{"compound": "beta-gallia", "system": "Be_Ga-Zn_Ga associate, C1-symmetry pair on gallium sites with coordination numbers 4 and 6, Q = -1 e", "method": "r²SCAN", "mean distance from Be to 2 O neighbours (for the defect's Be) [Å]": 1.627, "net spin moment [μB]": 1}